Simulation summary

With DFT-r2SCAN, we obtain for the (10-12) surface of YScO3 (space group P63/mmc) (ending in half a plane of O over ScO) a filled surface states above valence top of 0.33 eV and a tensile surface stress averaged over directions of 2.7 N/m. Calculations on a statistically disordered mixed crystal of Sn₀.₂₅Ni₀.₇₅O (space group P1) with r2SCAN+U (remark: The cell didn't keep the structure that is given, since its atoms moved up to 2.6 Å from their sites and it was strained by 18%, so its values are those of a distorted form) yield a mean sizes of spin moments in atomic spheres (Ni) of 1.58 μB. Calculations on the point defect Hᵢ in In₂O₅P (space group P1̄) with DFT-HSE06 (remark: further charges may be stable) yield a transition level above valence band (+1/0) of 3.03 eV and a transition level below conduction band (+1/0) of 0.32 eV. With r2SCAN with HSE06 band edges, we obtain for CuAu-ordered AlGaN₂ a p type limit above valence band of 0.15 eV and a n type limit below conduction band of -0.82 eV. With r2SCAN with HSE06 band edges, we obtain for the point defect Hᵢ in La₂O₅Pd₂ (space group P4₂/m) a unpaired electrons (charge +1) of 0.00 and a unpaired electrons (charge -1) of 2. Calculations on the (10-11) surface of Sr2Rh3Ir (space group R-3m) (ending in half a plane of Rh over Sr) with DFT-r2SCAN yield a moment within spheres of topmost atoms (Ir) of 0.25 μB. Calculations on the La_Zr–C_O complex in baddeleyite (O₂Zr) with PBE0 (remark: the host may rearrange around C_O–La_Zr(+5); C_O–La_Zr(+5) may not be converged) yield a transition level above valence band (+5/+3) of 2.98 eV. Calculations on the In₂Sb₄SnZn(0 0 1) surface (space group I4̄2m) (outermost layer a half-occupied layer of In, subsurface 2 Sb) with r2SCAN+rVV10 yield a surface energy of 0.74 J/m². Calculations on the ternary skutterudite Ge₃Rh₂Se₃(112̄0) surface (space group R3̄) (outermost layer a half-occupied layer of Rh₄Ge₂Se₂, subsurface Ge₂Se₂) with DFT-r2SCAN yield a work function of 4.61 eV. Calculations on the Ba₃CaO₆Ru(101̄1) surface (space group R3̄c) (outermost layer Ba, subsurface O, from the bulk band edges) with DFT-HSE06 yield an electron affinity of 1.43 eV. With DFT-r2SCAN, we obtain for the Cu₂Rh(011̄1) surface (space group P3̄m1) (outermost layer Cu2Rh, subsurface Cu2Rh) an outer atoms move out from slab middle (Cu) of -0.09 Å and an outer atoms move out from slab middle (Rh) of 0.03 Å. With DFT-HSE06, we obtain for the Va_Ga–Be_Ga complex in β-Ga₂O₃ (remark: Be_Ga–v_Ga(+1) can rearrange into a lower defect; a lower state of Be_Ga–v_Ga(+1) may be missing; Be_Ga–v_Ga(0) can rearrange into a lower defect; Be_Ga–v_Ga can rearrange into a lower defect) a transition level above valence band (+1/0) of 1.63 eV and a transition level below conduction band (+1/0) of 2.56 eV. Calculations on the Ni₇Zr₂(0 0 1) surface (space group C2/m) (outermost layer 2 Ni, subsurface Zr) with DFT-r2SCAN yield a surface energy of 2.38 J/m². Calculations on the point defect Zr_Y in cubic O₃Y₂ with DFT-r2SCAN yield a transition level above valence band (+1/0) of 4.32 eV and a transition level above valence band (0/-1) of 4.61 eV. With DFT-HSE06, we obtain for the (10-11) surface of nitratine (NaNO3) (space group R-3c) (ending in half a plane of NaO2 over NO, from the bulk band edges) an ionization potential of 7.67 eV. With r2SCAN+rVV10 with HSE06 band edges, we obtain for the point defect Li_Zn in CdSe₂Zn (space group P3m1) (in the growth that favours it most) a formation energy with Fermi level in mid gap of -0.03 eV. With DFT-r2SCAN, we obtain for the (10-11) surface of LaPt5 (space group P6/mmm) (ending in half a plane of Pt over LaPt2) a work function of 4.21 eV. With r2SCAN with HSE06 band edges, we obtain for the point defect Va_Zn in O₄Y₂Zn (space group C2/m) (in the growth that favours it most) a formation energy with Fermi level at valence band top (charge +2) of 0.55 eV, a formation energy with Fermi level at valence band top (charge +1) of 1.40 eV, a formation energy with Fermi level at valence band top (charge -1) of 3.90 eV and a formation energy with Fermi level at valence band top (charge -2) of 5.57 eV. Calculations on B on Si's site in alpha-Si3N4 (space group P31c) (site 6c at 0.09 0.83 0.29, in the growth that favours it most) with r2SCAN with HSE06 band edges yield a formation energy with Fermi level at valence band top (charge 0) of 3.00 eV and a formation energy with Fermi level at valence band top (charge -1) of 4.27 eV. Calculations on the point defect K_Ba in fresnoite (Ba₂O₈Si₂Ti) with r2SCAN with HSE06 band edges (remark: further charges may be stable) yield an emission width at 300 K (electron capture at charge 0) of 0.85 eV. With DFT-HSE06, we obtain for the LuO₃Y(2 1 1̄) surface (space group C2) (outermost layer 3 O, subsurface 6 O, from the bulk band edges) an electron affinity of 1.34 eV. With DFT-r2SCAN, we obtain for the (010) surface of Ca2InRhO6 (space group P21/c) (ending in O over O and Ca) a tensile surface stress averaged over directions of -0.1 N/m. With DFT-HSE06, we obtain for the Mg₂Sb₂Sr(101̄2) surface (space group P3̄m1) (outermost layer Sb, subsurface Mg, from the bulk band edges) an electron affinity of 3.13 eV. With r2SCAN+U, we obtain for the CrMnO₄(1 1 0) surface (space group Cmcm) (outermost layer O, subsurface Cr and 2 O, from the bulk band edges) an ionization potential of 7.77 eV.